Within PBEsol, the band of the bend of OH bonded to Hf and Si (one mode per cell) at the reacting site after the step Hf-O-H* + GaMe3 → Hf-O-GaMe2* + CH4 (earlier: HfCl4 binds at O-H and loses Cl as HCl, then H2O replaces the grafted group's Cl with OH, releasing HCl (three times)) on α-cristobalite SiO2(101) with 4.9 single silanols per nm² (1.6 nm² cell) (remark: not checked against measurements; the product may have lower forms; rough, from few k-points) is found to have an in-plane IR intensity per cell (x + y) of 300 km/mol.